isolated neutral Li–Ge atom pair, lowest electronic state found, relative to the separate atoms / scalar-relativistic Hartree-Fock (remark: not checked against measurements) / interaction energy at a separation of 1.3 Å 8.345 eV / interaction energy at a separation of 1.4 Å 5.880 eV / interaction energy at a separation of 1.5 Å 3.867 eV / interaction energy at a separation of 1.6 Å 2.341 eV / interaction energy at a separation of 1.8 Å 0.373 eV / interaction energy at a separation of 2 Å -0.631 eV
isolated neutral Al–W atom pair, lowest electronic state found, relative to the separate atoms / scalar-relativistic Hartree-Fock (remark: not checked against measurements; lacks spin-orbit coupling, which matters here) / interaction energy at a separation of 1.5 Å 16.91 eV / interaction energy at a separation of 1.6 Å 11.69 eV / interaction energy at a separation of 1.8 Å 5.476 eV / interaction energy at a separation of 2 Å 2.330 eV / interaction energy at a separation of 2.2 Å 0.774 eV / interaction energy at a separation of 2.4 Å -0.015 eV
isolated neutral Zr–Rh atom pair, lowest electronic state found, relative to the separate atoms / scalar-relativistic CCSD(T) (remark: not checked against measurements) / interaction energy at a separation of 1 Å 181.9 eV / interaction energy at a separation of 1.1 Å 108.0 eV / interaction energy at a separation of 1.2 Å 63.63 eV / interaction energy at a separation of 1.3 Å 36.32 eV / interaction energy at a separation of 1.4 Å 19.32 eV / interaction energy at a separation of 1.5 Å 8.828 eV
an isolated pair of neutral Be and Hg atoms, lowest electronic state found, relative to the separate atoms / scalar-relativistic MP2 (remark: not checked against measurements) / interaction energy at a separation of 1.8 Å 2.105 eV / interaction energy at a separation of 2 Å 0.915 eV / interaction energy at a separation of 2.2 Å 0.372 eV / interaction energy at a separation of 2.4 Å 0.132 eV / interaction energy at a separation of 2.6 Å 0.027 eV
an isolated pair of neutral Y and Rh atoms, lowest electronic state found, relative to the separate atoms / scalar-relativistic r2SCAN (remark: not checked against measurements) / interaction energy at a separation of 1.3 Å 37.71 eV / interaction energy at a separation of 1.4 Å 20.60 eV / interaction energy at a separation of 1.5 Å 9.881 eV / interaction energy at a separation of 1.6 Å 3.268 eV / interaction energy at a separation of 1.8 Å -3.016 eV / interaction energy at a separation of 2 Å -4.848 eV
isolated neutral H–Os atom pair, lowest electronic state found, relative to the separate atoms / scalar-relativistic MP2 (remark: not checked against measurements; less sure, as one determinant describes the pair poorly) / interaction energy at a separation of 0.07 Å 8260.6 eV / interaction energy at a separation of 0.1 Å 4703.5 eV / interaction energy at a separation of 0.125 Å 3218.9 eV / interaction energy at a separation of 0.15 Å 2303.3 eV / interaction energy at a separation of 0.3 Å 507.8 eV
isolated neutral B–Y atom pair, lowest electronic state found, relative to the separate atoms / scalar-relativistic Hartree-Fock (remark: not checked against measurements) / interaction energy at a separation of 0.125 Å 9171.0 eV / interaction energy at a separation of 0.15 Å 6619.8 eV / interaction energy at a separation of 0.2 Å 3843.4 eV / interaction energy at a separation of 0.25 Å 2493.0 eV / interaction energy at a separation of 0.3 Å 1711.2 eV / interaction energy at a separation of 0.35 Å 1189.8 eV
isolated neutral Si–Ni atom pair, lowest electronic state found, relative to the separate atoms / scalar-relativistic Hartree-Fock (remark: not checked against measurements) / interaction energy at a separation of 0.2 Å 7486.7 eV / interaction energy at a separation of 0.25 Å 4750.8 eV / interaction energy at a separation of 0.3 Å 3098.6 eV / interaction energy at a separation of 0.35 Å 2101.0 eV / interaction energy at a separation of 0.4 Å 1466.9 eV / interaction energy at a separation of 0.45 Å 1051.5 eV
an isolated pair of neutral As and Zr atoms, lowest electronic state found, relative to the separate atoms / scalar-relativistic CCSD(T) (remark: not checked against measurements) / interaction energy at a separation of 0.9 Å 245.2 eV / interaction energy at a separation of 1 Å 160.5 eV / interaction energy at a separation of 1.1 Å 105.4 eV / interaction energy at a separation of 1.2 Å 69.08 eV / interaction energy at a separation of 1.3 Å 45.30 eV / interaction energy at a separation of 1.4 Å 29.71 eV
homonuclear pair of neutral sulfur atoms in isolation, lowest electronic state found, relative to the separate atoms / scalar-relativistic r2SCAN (remark: not checked against measurements) / interaction energy at a separation of 0.15 Å 9257.8 eV / interaction energy at a separation of 0.2 Å 5340.4 eV / interaction energy at a separation of 0.25 Å 3357.4 eV / interaction energy at a separation of 0.3 Å 2279.5 eV / interaction energy at a separation of 0.35 Å 1658.4 eV / interaction energy at a separation of 0.4 Å 1204.6 eV
isolated neutral O–Re atom pair, lowest electronic state found, relative to the separate atoms / scalar-relativistic Hartree-Fock (remark: not checked against measurements) / interaction energy at a separation of 0.2 Å 9374.0 eV / interaction energy at a separation of 0.25 Å 5750.4 eV / interaction energy at a separation of 0.3 Å 3733.1 eV / interaction energy at a separation of 0.35 Å 2488.3 eV / interaction energy at a separation of 0.4 Å 1712.4 eV / interaction energy at a separation of 0.45 Å 1216.2 eV
isolated neutral S–Br atom pair, lowest electronic state found, relative to the separate atoms / scalar-relativistic Hartree-Fock (remark: not checked against measurements) / interaction energy at a separation of 1.8 Å 0.869 eV / interaction energy at a separation of 2 Å -0.721 eV
isolated neutral Ti–Ta atom pair, lowest electronic state found, relative to the separate atoms / scalar-relativistic MP2 (remark: not checked against measurements; lacks spin-orbit coupling, which matters here; less sure, as one determinant describes the pair poorly) / interaction energy at a separation of 2 Å -3.229 eV
isolated neutral C–S atom pair, lowest electronic state found, relative to the separate atoms / scalar-relativistic ωB97M-V (remark: not checked against measurements) / interaction energy at a separation of 0.07 Å 12351.1 eV / interaction energy at a separation of 0.1 Å 7318.8 eV / interaction energy at a separation of 0.125 Å 5148.4 eV / interaction energy at a separation of 0.2 Å 2318.3 eV / interaction energy at a separation of 0.25 Å 1510.5 eV / interaction energy at a separation of 0.3 Å 1017.1 eV
isolated neutral Cr–Ta atom pair, lowest electronic state found, relative to the separate atoms / scalar-relativistic Hartree-Fock (remark: not checked against measurements; lacks spin-orbit coupling, which matters here) / interaction energy at a separation of 1.6 Å 9.556 eV / interaction energy at a separation of 1.8 Å 4.898 eV / interaction energy at a separation of 2 Å 2.654 eV
isolated neutral Ne–Na atom pair, lowest electronic state found, relative to the separate atoms / scalar-relativistic PBE0 (remark: not checked against measurements) / interaction energy at a separation of 1.4 Å 5.021 eV / interaction energy at a separation of 1.5 Å 3.145 eV / interaction energy at a separation of 1.6 Å 1.995 eV / interaction energy at a separation of 1.8 Å 0.852 eV / interaction energy at a separation of 2 Å 0.408 eV / interaction energy at a separation of 2.2 Å 0.225 eV
an isolated pair of neutral K and Mo atoms, lowest electronic state found, relative to the separate atoms / scalar-relativistic CCSD(T) (remark: not checked against measurements) / interaction energy at a separation of 0.35 Å 3930.2 eV / interaction energy at a separation of 0.4 Å 2720.7 eV / interaction energy at a separation of 0.45 Å 1944.9 eV / interaction energy at a separation of 0.5 Å 1435.5 eV / interaction energy at a separation of 0.6 Å 833.2 eV / interaction energy at a separation of 0.7 Å 510.0 eV
isolated neutral Ar–Cs atom pair, lowest electronic state found, relative to the separate atoms / scalar-relativistic PBE0 (remark: not checked against measurements) / interaction energy at a separation of 2 Å 7.898 eV / interaction energy at a separation of 2.2 Å 4.213 eV / interaction energy at a separation of 2.4 Å 2.209 eV / interaction energy at a separation of 2.6 Å 1.144 eV / interaction energy at a separation of 2.8 Å 0.591 eV / interaction energy at a separation of 3 Å 0.309 eV
isolated neutral Na–S atom pair, lowest electronic state found, relative to the separate atoms / scalar-relativistic CCSD(T) (remark: not checked against measurements) / interaction energy at a separation of 1.5 Å 6.176 eV / interaction energy at a separation of 1.6 Å 3.611 eV / interaction energy at a separation of 1.8 Å 0.395 eV / interaction energy at a separation of 2 Å -1.246 eV / interaction energy at a separation of 2.2 Å -2.140 eV
isolated neutral F–I atom pair, lowest electronic state found, relative to the separate atoms / scalar-relativistic MP2 (remark: not checked against measurements) / interaction energy at a separation of 1.8 Å -3.043 eV
isolated neutral Sb–Xe atom pair, lowest electronic state found, relative to the separate atoms / scalar-relativistic r2SCAN (remark: not checked against measurements) / interaction energy at a separation of 2.4 Å 2.767 eV / interaction energy at a separation of 2.6 Å 1.809 eV / interaction energy at a separation of 2.8 Å 1.295 eV / interaction energy at a separation of 3 Å 0.723 eV / interaction energy at a separation of 3.25 Å 0.338 eV / interaction energy at a separation of 3.5 Å 0.149 eV
isolated neutral Cr–Xe atom pair, lowest electronic state found, relative to the separate atoms / scalar-relativistic r2SCAN (remark: not checked against measurements) / interaction energy at a separation of 1.3 Å 54.55 eV / interaction energy at a separation of 1.4 Å 37.23 eV / interaction energy at a separation of 1.5 Å 25.67 eV / interaction energy at a separation of 1.6 Å 17.84 eV / interaction energy at a separation of 1.8 Å 8.810 eV / interaction energy at a separation of 2 Å 4.271 eV
an isolated pair of neutral B and Ir atoms, lowest electronic state found, relative to the separate atoms / scalar-relativistic LDA (remark: not checked against measurements; lacks spin-orbit coupling, which matters here) / interaction energy at a separation of 0.7 Å 189.1 eV / interaction energy at a separation of 0.8 Å 109.4 eV / interaction energy at a separation of 0.9 Å 61.78 eV / interaction energy at a separation of 1 Å 33.10 eV / interaction energy at a separation of 1.1 Å 16.09 eV / interaction energy at a separation of 1.2 Å 5.872 eV
isolated neutral Li–Y atom pair, lowest electronic state found, relative to the separate atoms / scalar-relativistic Hartree-Fock (remark: not checked against measurements) / interaction energy at a separation of 0.35 Å 757.2 eV / interaction energy at a separation of 0.4 Å 551.5 eV / interaction energy at a separation of 0.45 Å 406.2 eV / interaction energy at a separation of 0.5 Å 303.6 eV / interaction energy at a separation of 0.6 Å 179.2 eV / interaction energy at a separation of 0.7 Å 113.3 eV